Relaxed structures from a DFT study of these cases:
- S on Si's site with added H near the interface of HfO2/SiO2 on Si0.75Ge0.25(001) strained to Si
- S on Si's site near the interface of HfO2/SiO2 on Si0.75Ge0.25(001) strained to Si

They can include metastable forms and reference structures, such as a clean host or a free molecule. Learned potentials proposed many of the starting structures, and made any amorphous part.

A periodic cell (Ge22H5Hf33O130SSi99, charge +1), relaxed in r2SCAN:
290
Lattice="10.8885 0 0 0 10.8885 0 1.0626 -0.3853 38.1647" pbc="T T T"
O 2.824 2.794 0.092
O 8.294 8.161 0.14
Si 4.034 3.888 0.211
Si 9.464 9.291 0.191
Si 1.58 1.771 0.321
Si 1.985 7.078 0.286
Si 4.055 9.414 0.272
Si 7.192 6.999 0.393
Si 7.489 1.824 0.481
Si 9.13 3.594 0.481
Ge 2.814 0.082 1.535
Si 0.229 8.159 1.49
Si 8.505 0.073 1.627
Si 5.66 2.804 1.595
Si 3.059 5.53 1.632
Ge 5.573 8.2 1.619
Ge 8.288 5.411 1.729
Ge 0.052 2.773 1.759
Si 4.277 1.409 2.925
Ge 1.541 4.236 2.984
Si 9.792 6.814 2.951
Si 1.502 9.546 2.958
Ge 7.005 9.637 2.955
Si 6.892 4.118 3.125
Si 4.319 6.832 3.102
Si 9.75 1.315 3.169
Si 5.602 0.077 4.349
Ge 8.386 8.184 4.338
Si 8.318 2.733 4.407
Ge 2.908 2.761 4.35
Si 0.183 5.53 4.419
Si 2.894 8.227 4.355
Si 0.241 -0.026 4.464
Si 5.632 5.502 4.51
Si 6.967 1.383 5.748
Si 9.699 4.117 5.747
Si 1.547 6.877 5.736
Si 4.269 9.596 5.733
Si 1.561 1.392 5.801
Si 4.241 4.126 5.773
Si 7.024 6.864 5.821
Si 9.726 9.537 5.771
Ge 8.346 0.02 7.144
Ge 5.597 2.732 7.129
Si 11.031 2.748 7.135
Ge 2.884 5.506 7.138
Si 5.644 8.271 7.133
Si 2.953 0.065 7.153
Si 8.395 5.489 7.155
Ge 11.054 8.163 7.164
Si 1.473 4.128 8.483
Ge 6.974 4.14 8.523
Si 4.292 6.904 8.469
Ge 1.551 9.595 8.527
Si 4.274 1.399 8.576
Si 9.706 1.379 8.559
Si 9.7 6.814 8.587
Si 7.003 9.572 8.587
Si 2.863 2.816 9.808
Si 5.615 5.572 9.832
Si 11.046 0.016 9.933
Si 11.07 5.457 9.93
Ge 2.939 8.196 9.936
Si 5.652 0.059 9.972
Ge 8.309 2.731 9.991
Si 8.351 8.185 9.953
Si 4.176 4.272 11.104
Si 1.586 1.405 11.15
Si 9.725 4.095 11.291
Si 1.552 6.805 11.301
Si 6.972 6.809 11.283
Si 4.377 9.529 11.296
Si 9.739 9.499 11.354
Si 7.11 1.219 11.458
H 5.067 3.368 11.85
Ge 3.025 0.114 12.525
Ge 11.075 2.641 12.564
Ge 8.315 5.413 12.679
Si 2.966 5.538 12.655
Si 11.118 8.142 12.689
Ge 5.685 8.157 12.761
Si 8.423 -0.127 12.864
S 6.206 2.16 13.416
Ge 1.613 4.054 13.867
Si 1.693 9.563 13.883
Si 9.823 1.287 14.097
Si 9.764 6.771 14.092
Si 4.359 1.188 14.236
Si 4.229 6.859 14.172
Si 7.102 4.048 14.301
Ge 7.046 9.435 14.387
Si 2.715 2.53 15.246
Si 0.618 0.152 15.306
Si 11.005 5.183 15.271
Si 8.842 2.922 15.433
Si 3.252 8.68 15.398
Si 5.79 5.69 15.47
Si 5.077 10.256 15.535
Si 8.263 7.735 15.637
O 1.707 1.32 15.679
O 7.102 6.597 15.828
O 9.971 4.033 15.884
H 0.888 5.848 16.342
O 3.065 3.33 16.599
O 8.277 2.13 16.737
O 11.239 10.257 16.719
O 2.44 8.566 16.843
O 5.082 5.402 16.9
H 5.328 10.667 16.945
O 8.867 8 17.134
Si 1.276 9.334 17.712
O 6.525 3.561 17.964
Si 7.886 2.706 18.21
Si 2.612 3.349 18.162
O 10.064 5.88 18.16
O 1.097 3.957 18.279
Si 5.342 4.62 18.296
Si 9.773 7.459 18.388
O 11.182 8.249 18.386
O 2.69 1.846 18.716
O 9.249 3.456 18.705
O 3.872 4.151 18.825
Si 10.53 4.477 18.856
O 1.988 10.22 18.855
O 7.398 1.532 19.174
O 5.985 5.537 19.454
Si 2.085 0.721 19.701
O 8.986 7.698 19.803
O 0.584 1.245 20.052
O 6.665 10.063 20.15
Si 7.53 0.534 20.436
O 10.75 4.753 20.414
O 9.134 0.261 20.559
O 2.953 0.553 21.041
Si 6.403 5.175 20.986
Si 10.392 1.019 21.212
O 7.843 4.51 21.244
Si 9.197 7.976 21.399
Hf 5.998 8.798 21.498
O 5.292 4.147 21.601
O 6.398 6.655 21.667
O 10.379 8.937 21.718
O 7.1 1.181 21.838
O 3.256 5.74 21.822
O 10.037 2.406 22.048
Hf 9.722 4.45 22.018
O 4.146 8.214 22.017
O 7.866 8.569 22.227
O 2.865 3.121 22.325
O 9.324 6.57 22.253
O 1.551 7.679 22.306
Si 3.894 4.351 22.358
O 11.024 0.259 22.497
Si 3.016 7.171 22.525
O 5.378 10.276 22.751
Hf 3.163 1.019 22.964
O 11.298 4.801 23.315
Hf 0.692 9.214 23.28
O 2.58 9.938 23.448
Hf 7.586 6.636 23.509
Hf 6.583 0.833 23.724
O 4.912 1.951 23.757
O 1.591 1.796 23.887
O 3.84 4.589 24.013
O 6.474 5.004 23.977
Hf 10.436 1.52 24.124
O 8.864 4.853 24.114
O 8.413 1.975 24.172
O 3.35 7.199 24.201
O 5.878 7.614 24.19
Hf 1.849 3.811 24.341
Hf 4.43 9.186 24.301
O 11.465 7.812 24.817
Hf 10.432 6.019 24.905
O 10.634 10.584 24.895
O 8.735 7.445 24.956
Hf 5.039 5.915 25.143
O 6.216 10.132 25.066
O 3.713 0.324 25.213
Hf 7.503 3.597 25.176
O 11.002 3.056 25.419
O 1.382 5.464 25.634
O 6.586 1.658 25.72
Hf 4.545 2.19 25.893
O 2.717 2.993 26.062
O 5.587 4.001 26.084
Hf 2.155 7.303 26.174
O 3.713 8.76 26.196
O 6.699 6.26 26.478
O 3.76 6.013 26.667
O 8.598 9.758 26.689
O 9.79 5.981 26.775
Hf 6.812 -0.262 26.935
O 1.45 0.762 27.008
Hf 8.295 7.576 26.952
O 1.275 9.105 27.028
Hf 10.516 10.407 26.953
O 7.994 3.746 27.067
Hf 3.012 10.461 27.068
O 9.919 1.44 27.193
Hf 0.933 2.701 27.322
O 4.688 0.87 27.513
O 6.494 8.794 27.722
Hf 6.505 4.904 28.05
O 1.941 6.889 28.232
O 9.969 7.932 28.184
O 7.263 1.118 28.361
O 10.386 3.9 28.365
Hf 8.872 2.482 28.539
O 2.238 3.774 28.48
O 4.901 3.648 28.6
Hf 3.373 5.456 28.652
O 8.017 6.161 28.707
Hf 9.95 5.84 28.915
O 5.219 6.369 29.009
O 2.762 9.708 29.025
O 10.614 10.321 29.035
Hf 0.829 8.499 29.138
Hf 5.593 1.868 29.365
O 0.916 1.852 29.506
O 7.292 3.458 29.562
Hf 5.759 8.309 29.552
O 5.402 10.465 29.815
O 3.724 1.493 30.057
O 11.064 6.925 30.277
O 9.27 1.871 30.436
Hf 2.348 2.953 30.361
O 2.899 5.098 30.539
O 7.376 8.191 30.529
Hf 10.89 0.477 30.745
Hf 3.6 10.348 30.677
O 9.527 4.658 30.893
O 4.392 8.454 31.048
O 0.912 9.35 31.047
O 5.842 2.494 31.396
Hf 7.919 3.233 31.552
O 1.939 0.848 31.759
O 1.043 3.678 31.81
Si 10.566 4.495 32.111
Si 7.7 8.394 32.098
O 3.489 3.367 32.231
O 7.061 4.918 32.227
Hf 11.152 7.857 32.296
O 9.87 0.082 32.438
O 2.381 7.201 32.419
O 9.16 7.831 32.37
O 7.45 9.941 32.471
Hf 2.502 5.173 32.613
Si 4.822 2.59 32.669
O 7.795 1.697 32.792
O 11.222 5.802 32.783
O 6.485 7.58 32.911
O 3.204 9.828 32.858
O 4.253 1.108 33.049
Si 8.396 0.236 33.078
Si 2.74 0.466 33.146
O 4.709 5.931 33.096
Hf 4.043 7.941 33.114
O 9.74 3.578 33.21
Si 6.359 5.927 33.239
O 5.429 3.315 34
O 11.191 8.713 34.089
O 1.913 0.774 34.464
O 2.42 5.179 34.58
O 8.247 0.055 34.705
O 7.17 5.828 34.655
Si 9.96 3.428 34.868
O 3.402 7.595 34.977
O 11.487 2.88 35.212
O 8.771 2.502 35.419
O 9.623 4.906 35.417
O 9.245 7.464 35.4
O 3.471 2.54 35.486
Si 5.097 2.795 35.523
Si 10.746 8.13 35.514
Si 1.938 1.96 35.576
Si 8.475 6.053 35.604
Si 2.422 6.435 35.593
Si 7.787 1.234 35.705
O 6.175 1.563 35.672
O 11.806 6.97 35.893
O 5.427 3.797 36.775
O 10.799 9.212 36.764
O 1.838 1.275 37.046
O 2.834 5.863 37.069
O 7.86 5.981 37.111
O 8.105 0.771 37.216
H 5.772 9.604 37.233
H 10.701 3.654 37.336
O 3.999 7.934 37.972

A periodic cell (Ge22H5Hf33O130SSi99, charge +1), relaxed in r2SCAN:
290
Lattice="10.8885 0 0 0 10.8885 0 1.0626 -0.3853 38.1647" pbc="T T T"
O 2.799 2.738 0.082
O 8.268 8.104 0.135
Si 4.005 3.834 0.214
Si 9.435 9.237 0.195
Si 1.551 1.719 0.307
Si 1.952 7.017 0.282
Si 4.025 9.352 0.26
Si 7.162 6.946 0.387
Si 7.456 1.763 0.474
Si 9.094 3.531 0.475
Ge 2.778 0.02 1.514
Si 0.195 8.095 1.486
Si 8.468 0.011 1.625
Si 5.624 2.734 1.589
Si 3.02 5.467 1.63
Ge 5.538 8.138 1.61
Ge 10.906 2.709 1.749
Ge 8.249 5.348 1.718
Si 4.232 1.341 2.913
Si 9.754 6.746 2.94
Si 1.473 9.483 2.941
Ge 6.968 9.569 2.946
Ge 1.502 4.169 2.976
Si 6.861 4.043 3.112
Si 4.288 6.764 3.092
Si 9.719 1.25 3.161
Si 5.56 0.009 4.33
Ge 2.855 2.683 4.343
Ge 8.344 8.108 4.327
Si 2.86 8.16 4.337
Si 8.289 2.665 4.402
Si 0.138 5.458 4.409
Si 0.21 10.791 4.45
Si 5.591 5.414 4.492
Si 6.923 1.313 5.725
Si 1.506 6.81 5.709
Si 4.234 9.524 5.711
Si 9.69 9.466 5.746
Si 1.507 1.32 5.807
Si 4.195 4.043 5.757
Si 9.669 4.045 5.751
Si 6.987 6.763 5.797
Ge 8.302 -0.056 7.109
Si 2.924 -0.003 7.135
Ge 5.56 2.659 7.114
Ge 2.823 5.421 7.108
Ge 11.012 8.089 7.138
Si 5.6 8.165 7.083
Si 10.972 2.668 7.164
Si 8.358 5.406 7.16
Si 4.232 6.816 8.42
Si 1.441 4.053 8.493
Ge 6.935 4.051 8.528
Si 6.98 9.439 8.507
Ge 1.506 9.53 8.488
Si 4.266 1.304 8.563
Si 9.586 1.316 8.574
Si 9.682 6.733 8.578
Si 2.88 2.76 9.799
Si 5.571 5.518 9.791
Si 10.986 -0.043 9.871
Ge 2.858 8.083 9.88
Si 8.338 8.115 9.929
Si 5.656 10.777 9.88
Si 11.003 5.356 9.951
Ge 8.129 2.588 10.078
Si 1.514 1.367 11.055
Si 4.221 4.19 11.123
Si 6.938 6.748 11.24
Si 4.321 9.414 11.183
Si 9.587 4.008 11.293
Si 1.506 6.724 11.3
Si 9.716 9.463 11.32
Si 6.81 1.052 11.581
H 5.232 3.321 11.781
Ge 2.982 0.082 12.357
Ge 11.032 2.598 12.511
Ge 8.172 5.321 12.704
Si 3.015 5.524 12.658
Ge 5.694 8.136 12.701
Si 11.079 8.098 12.681
Si 8.439 10.75 12.835
Si 4.998 0.97 13.29
Ge 1.531 4.085 13.761
Si 1.716 9.547 13.8
Si 9.864 1.271 14.113
Si 9.682 6.723 14.066
Si 4.289 6.868 14.177
Ge 7.164 9.376 14.32
S 4.955 2.855 14.387
Si 6.936 4.074 14.477
Si 5.169 10.365 15.14
Si 0.812 0.223 15.235
Si 2.735 2.76 15.222
Si 10.919 5.142 15.22
Si 3.342 8.761 15.286
O 2.084 1.294 15.426
Si 8.756 2.848 15.431
Si 5.845 5.823 15.611
Si 8.309 7.772 15.677
O 9.856 4.017 15.819
O 7.062 6.8 16.075
H 0.83 5.761 16.295
H 5.281 0.269 16.398
O 2.939 3.46 16.632
O 0.584 10.438 16.712
O 8.258 2.103 16.786
O 2.616 8.704 16.785
O 5.026 5.493 16.973
O 9.015 8.137 17.103
Si 1.441 9.424 17.678
O 6.485 3.597 17.937
O 10.118 5.972 18.141
Si 7.855 2.762 18.222
Si 2.57 3.408 18.215
O 1.057 3.993 18.34
Si 5.317 4.658 18.329
O 11.32 8.325 18.302
Si 9.891 7.564 18.36
O 2.681 1.889 18.707
O 9.199 3.57 18.681
O 3.85 4.183 18.866
Si 10.495 4.562 18.87
O 2.12 10.242 18.89
O 7.384 1.631 19.242
O 5.994 5.544 19.487
Si 2.136 0.753 19.72
O 9.1 7.796 19.775
O 0.616 1.229 20.056
O 6.671 10.122 20.159
O 10.706 4.835 20.426
Si 7.543 0.586 20.46
O 9.148 0.306 20.553
Si 6.402 5.2 21.022
O 3.006 0.626 21.06
Si 10.415 1.043 21.216
O 7.839 4.534 21.291
Si 9.229 8.02 21.389
Hf 6.006 8.845 21.499
O 5.29 4.169 21.628
O 6.397 6.691 21.678
O 3.267 5.779 21.829
O 10.394 8.986 21.753
O 7.134 1.208 21.877
O 10.064 2.44 22.04
Hf 9.721 4.479 22.044
O 4.156 8.255 22.023
O 9.33 6.609 22.237
O 7.881 8.603 22.197
O 1.561 7.716 22.319
O 2.86 3.164 22.353
Si 3.893 4.39 22.378
O 11.042 0.297 22.511
Si 3.028 7.211 22.533
O 5.394 10.313 22.766
Hf 3.18 1.06 22.993
O 11.308 4.835 23.329
Hf 0.709 9.252 23.303
Hf 7.601 6.677 23.504
O 2.597 9.977 23.457
Hf 6.594 0.866 23.752
O 4.926 1.992 23.782
O 1.6 1.825 23.909
O 3.843 4.634 24.029
O 6.487 5.047 23.979
Hf 10.447 1.551 24.131
O 8.875 4.895 24.117
O 8.427 2.02 24.183
O 3.365 7.239 24.208
O 5.895 7.654 24.197
Hf 4.444 9.22 24.31
Hf 1.858 3.842 24.358
O 11.479 7.842 24.832
Hf 10.445 6.052 24.917
O 10.639 10.613 24.902
O 8.748 7.477 24.961
Hf 5.056 5.953 25.148
O 6.23 10.16 25.081
O 3.729 0.357 25.227
Hf 7.514 3.635 25.181
O 11.007 3.088 25.429
O 1.392 5.495 25.649
O 6.602 1.688 25.741
Hf 4.56 2.221 25.924
O 2.729 3.019 26.073
O 5.601 4.035 26.08
Hf 2.17 7.33 26.184
O 3.727 8.789 26.207
O 6.711 6.282 26.484
O 3.774 6.039 26.672
O 8.606 9.776 26.701
O 9.792 5.998 26.781
Hf 6.819 -0.248 26.953
O 1.458 0.782 27.008
Hf 8.302 7.596 26.96
O 1.284 9.125 27.039
Hf 10.524 10.428 26.959
O 8.005 3.767 27.074
Hf 3.021 10.484 27.081
O 9.926 1.46 27.198
Hf 0.935 2.718 27.327
O 4.705 0.877 27.526
O 6.503 8.803 27.729
Hf 6.511 4.917 28.051
O 1.955 6.909 28.241
O 9.974 7.943 28.196
O 7.276 1.128 28.375
O 10.392 3.916 28.371
Hf 8.878 2.499 28.546
O 2.241 3.785 28.483
O 4.908 3.641 28.574
Hf 3.374 5.466 28.651
O 8.018 6.175 28.712
Hf 9.948 5.852 28.923
O 5.222 6.369 29.013
O 2.763 9.727 29.037
O 10.617 10.334 29.036
Hf 0.831 8.51 29.147
Hf 5.6 1.879 29.368
O 0.915 1.862 29.503
O 7.29 3.468 29.565
Hf 5.76 8.309 29.554
O 5.414 10.468 29.819
O 3.729 1.501 30.055
O 11.07 6.927 30.281
O 9.274 1.884 30.441
Hf 2.348 2.956 30.36
O 2.914 5.097 30.539
O 7.373 8.174 30.531
Hf 10.891 0.484 30.748
Hf 3.616 10.356 30.683
O 9.518 4.668 30.894
O 4.393 8.456 31.05
O 0.895 9.354 31.054
O 5.836 2.503 31.397
Hf 7.916 3.236 31.556
O 1.937 0.849 31.752
O 1.036 3.685 31.8
Si 10.557 4.497 32.11
Si 7.691 8.387 32.099
O 3.477 3.361 32.235
O 7.052 4.921 32.22
Hf 11.142 7.857 32.3
O 9.862 0.081 32.432
O 2.371 7.202 32.417
O 9.151 7.826 32.374
O 7.44 9.938 32.452
Hf 2.494 5.173 32.606
Si 4.813 2.588 32.668
O 7.783 1.692 32.785
O 11.212 5.801 32.787
O 6.476 7.579 32.917
O 3.195 9.823 32.857
O 4.248 1.1 33.036
Si 8.385 0.229 33.066
Si 2.732 0.461 33.14
O 4.697 5.928 33.087
Hf 4.031 7.937 33.119
O 9.73 3.569 33.201
Si 6.346 5.924 33.234
O 5.416 3.307 34.004
O 11.175 8.704 34.097
O 1.895 0.761 34.451
O 2.412 5.157 34.569
O 7.152 5.812 34.65
O 8.232 0.035 34.689
Si 9.945 3.408 34.861
O 3.39 7.572 34.978
O 11.473 2.865 35.203
O 8.758 2.477 35.41
O 9.606 4.884 35.411
O 9.229 7.439 35.398
O 3.455 2.517 35.48
Si 5.081 2.773 35.521
Si 10.729 8.105 35.515
Si 1.92 1.942 35.568
Si 8.456 6.03 35.599
Si 2.408 6.407 35.588
Si 7.771 1.209 35.694
O 6.16 1.541 35.659
O 11.792 6.943 35.882
O 5.407 3.761 36.783
O 10.777 9.175 36.774
O 1.812 1.243 37.029
O 2.806 5.813 37.058
O 7.833 5.941 37.1
O 8.086 0.728 37.198
H 5.743 9.535 37.218
H 10.662 3.586 37.327
O 3.966 7.872 37.969

A periodic cell (Ge22H5Hf33O130SSi99, charge +1), relaxed in HSE06:
290
Lattice="10.8885 0 0 0 10.8885 0 1.0626 -0.3853 38.1647" pbc="T T T"
O 2.827 2.783 0.119
Si 4.034 3.875 0.226
O 8.298 8.155 0.167
Si 9.467 9.281 0.204
Si 1.585 1.758 0.335
Si 1.988 7.078 0.292
Si 4.055 9.411 0.284
Si 7.194 6.996 0.405
Si 7.485 1.816 0.499
Si 9.12 3.58 0.502
Si 0.232 8.152 1.502
Ge 2.816 0.075 1.553
Si 8.506 0.064 1.635
Si 5.659 2.797 1.612
Si 3.059 5.525 1.635
Ge 5.571 8.194 1.63
Ge 8.286 5.404 1.743
Ge 0.049 2.763 1.768
Si 4.279 1.402 2.938
Ge 1.54 4.232 2.986
Si 9.795 6.807 2.958
Si 1.501 9.538 2.97
Ge 7.004 9.631 2.962
Si 6.889 4.111 3.136
Si 4.318 6.821 3.11
Si 9.749 1.304 3.177
Ge 8.386 8.176 4.341
Si 5.602 0.071 4.357
Si 8.319 2.727 4.41
Ge 2.906 2.756 4.353
Si 0.182 5.522 4.424
Si 2.895 8.22 4.359
Si 0.242 -0.034 4.471
Si 5.631 5.496 4.518
Si 6.968 1.377 5.748
Si 9.699 4.11 5.748
Si 1.547 6.872 5.735
Si 4.269 9.59 5.736
Si 1.56 1.387 5.804
Si 4.24 4.12 5.775
Si 7.024 6.858 5.824
Si 9.726 9.53 5.772
Ge 8.347 0.016 7.142
Ge 5.597 2.726 7.128
Si 11.031 2.743 7.134
Ge 2.883 5.501 7.136
Si 5.645 8.266 7.132
Si 2.954 0.062 7.151
Si 8.395 5.483 7.154
Ge 11.054 8.157 7.162
Si 1.472 4.123 8.479
Ge 6.972 4.136 8.52
Si 4.292 6.9 8.463
Ge 1.551 9.592 8.523
Si 4.273 1.395 8.575
Si 9.707 1.375 8.556
Si 9.699 6.808 8.584
Si 7.002 9.568 8.584
Si 2.865 2.815 9.803
Si 5.612 5.57 9.825
Si 11.044 0.013 9.926
Si 11.071 5.453 9.923
Ge 2.94 8.193 9.929
Si 8.352 8.182 9.945
Si 5.651 0.053 9.965
Ge 8.311 2.728 9.983
Si 1.586 1.401 11.137
Si 4.172 4.276 11.099
Si 9.728 4.092 11.281
Si 1.548 6.804 11.291
Si 6.971 6.808 11.27
Si 4.38 9.524 11.287
Si 9.738 9.496 11.344
Si 7.11 1.214 11.452
H 5.061 3.381 11.861
Ge 3.025 0.109 12.509
Ge 11.076 2.635 12.551
Si 2.965 5.546 12.643
Ge 8.316 5.414 12.66
Si 11.115 8.139 12.675
Ge 5.689 8.155 12.752
Si 8.425 10.757 12.853
S 6.208 2.155 13.39
Ge 1.615 4.055 13.849
Si 1.694 9.556 13.863
Si 9.823 1.283 14.083
Si 9.76 6.771 14.073
Si 4.361 1.186 14.213
Si 4.233 6.859 14.162
Si 7.103 4.044 14.274
Ge 7.049 9.432 14.374
Si 2.718 2.528 15.226
Si 10.997 5.179 15.246
Si 0.624 0.148 15.281
Si 8.835 2.919 15.41
Si 3.256 8.682 15.377
Si 5.797 5.685 15.455
Si 5.08 10.257 15.511
O 1.717 1.312 15.636
Si 8.265 7.73 15.624
O 9.958 4.034 15.846
O 7.109 6.59 15.802
H 0.868 5.84 16.325
O 3.057 3.315 16.587
O 8.268 2.136 16.716
O 11.252 10.263 16.698
O 2.451 8.577 16.823
O 5.102 5.389 16.885
H 5.33 10.667 16.92
O 8.871 7.991 17.12
Si 1.287 9.343 17.69
O 6.519 3.543 17.968
Si 2.607 3.35 18.147
Si 7.89 2.703 18.192
O 10.081 5.891 18.16
O 1.097 3.966 18.266
Si 5.344 4.61 18.285
Si 9.784 7.466 18.375
O 11.189 8.261 18.36
O 2.675 1.855 18.715
O 9.246 3.47 18.672
O 3.869 4.151 18.8
Si 10.53 4.48 18.844
O 1.996 10.227 18.836
O 7.427 1.521 19.158
O 5.982 5.523 19.447
Si 2.079 0.722 19.691
O 9.008 7.712 19.793
O 0.574 1.225 20.046
O 6.662 10.066 20.137
Si 7.53 0.532 20.426
O 10.736 4.731 20.404
O 9.129 0.254 20.572
O 2.946 0.563 21.029
Si 6.393 5.172 20.982
Si 10.39 1.011 21.213
O 7.828 4.51 21.252
Si 9.197 7.97 21.393
Hf 5.994 8.793 21.478
O 5.277 4.155 21.6
O 6.385 6.652 21.657
O 10.368 8.927 21.749
O 7.089 1.18 21.822
O 3.247 5.748 21.831
O 10.038 2.398 22.045
Hf 9.712 4.446 22.013
O 4.149 8.215 22.015
O 9.313 6.56 22.236
O 7.858 8.552 22.206
O 2.861 3.133 22.333
O 1.558 7.694 22.309
Si 3.886 4.361 22.363
O 11.024 0.257 22.497
Si 3.019 7.181 22.529
O 5.4 10.257 22.75
Hf 3.147 1.025 22.952
O 11.278 4.793 23.319
Hf 0.697 9.219 23.288
O 2.59 9.946 23.443
Hf 7.578 6.633 23.499
Hf 6.581 0.834 23.711
O 4.898 1.933 23.747
O 1.583 1.806 23.875
O 3.837 4.596 24.014
O 6.471 5.007 23.986
Hf 10.436 1.528 24.117
O 8.855 4.855 24.108
O 8.408 1.979 24.168
O 3.352 7.209 24.201
O 5.877 7.608 24.197
Hf 1.843 3.817 24.345
Hf 4.436 9.19 24.302
O 11.462 7.816 24.82
Hf 10.424 6.022 24.901
O 10.638 10.599 24.898
O 8.729 7.432 24.95
O 6.215 10.143 25.067
O 3.708 0.322 25.223
Hf 7.496 3.601 25.181
Hf 5.039 5.913 25.152
O 11.006 3.051 25.421
O 1.375 5.473 25.623
O 6.577 1.667 25.7
Hf 4.538 2.182 25.879
O 2.712 2.993 26.055
O 5.581 4 26.088
Hf 2.153 7.306 26.176
O 3.704 8.765 26.193
O 6.695 6.259 26.487
O 3.753 6.019 26.67
O 8.604 9.757 26.688
O 9.785 5.985 26.773
Hf 6.821 -0.259 26.932
O 1.453 0.763 27.019
Hf 8.298 7.572 26.952
O 1.276 9.109 27.035
Hf 10.523 10.418 26.955
O 7.982 3.746 27.074
Hf 3.013 10.461 27.077
O 9.925 1.447 27.207
Hf 0.932 2.7 27.327
O 4.689 0.883 27.51
O 6.506 8.805 27.729
Hf 6.507 4.91 28.06
O 1.938 6.889 28.229
O 9.971 7.922 28.186
O 7.257 1.128 28.352
O 10.382 3.903 28.366
Hf 8.869 2.488 28.544
O 2.24 3.771 28.483
O 4.906 3.665 28.622
Hf 3.374 5.456 28.655
O 8.02 6.165 28.708
Hf 9.953 5.846 28.913
O 5.213 6.382 29.009
O 2.765 9.707 29.035
O 10.618 10.317 29.032
Hf 0.828 8.5 29.139
Hf 5.591 1.873 29.366
O 0.916 1.856 29.521
O 7.293 3.456 29.572
Hf 5.766 8.319 29.558
O 5.398 10.468 29.807
O 3.728 1.497 30.063
O 11.062 6.926 30.277
O 9.262 1.861 30.434
Hf 2.35 2.957 30.366
O 2.89 5.093 30.538
O 7.377 8.207 30.541
Hf 10.887 0.473 30.746
Hf 3.605 10.354 30.683
O 9.537 4.638 30.917
O 0.899 9.348 31.046
O 4.407 8.47 31.06
O 5.851 2.483 31.407
Hf 7.924 3.229 31.561
O 1.942 0.837 31.763
O 1.059 3.676 31.826
Si 10.579 4.485 32.129
Si 7.711 8.399 32.106
O 3.505 3.376 32.224
O 7.069 4.911 32.248
Hf 11.157 7.852 32.3
O 9.876 0.086 32.442
O 2.395 7.203 32.424
O 9.168 7.836 32.368
O 7.462 9.942 32.49
Hf 2.513 5.177 32.617
Si 4.825 2.588 32.673
O 7.812 1.698 32.802
O 11.238 5.8 32.778
O 6.503 7.58 32.918
O 3.212 9.831 32.862
O 4.247 1.112 33.049
Si 8.408 0.238 33.09
O 4.728 5.942 33.107
Hf 4.054 7.944 33.121
Si 2.74 0.464 33.151
O 9.769 3.576 33.239
Si 6.375 5.931 33.251
O 5.422 3.303 34.011
O 11.188 8.702 34.097
O 1.916 0.776 34.467
O 2.434 5.192 34.582
O 8.261 0.057 34.715
O 7.184 5.835 34.666
Si 9.978 3.422 34.893
O 3.418 7.602 34.982
O 11.502 2.874 35.245
O 8.793 2.49 35.436
O 9.624 4.895 35.443
O 9.262 7.451 35.417
O 3.48 2.521 35.504
Si 5.103 2.78 35.533
Si 10.757 8.125 35.526
Si 1.948 1.946 35.593
Si 8.483 6.049 35.621
Si 2.44 6.443 35.597
Si 7.8 1.232 35.717
O 6.19 1.56 35.673
O 11.827 6.976 35.9
O 5.429 3.772 36.791
O 10.803 9.198 36.78
O 1.856 1.252 37.056
O 2.846 5.872 37.072
O 7.863 5.985 37.123
O 8.103 0.775 37.23
H 5.771 9.601 37.246
H 10.682 3.635 37.353
O 3.993 7.939 37.99
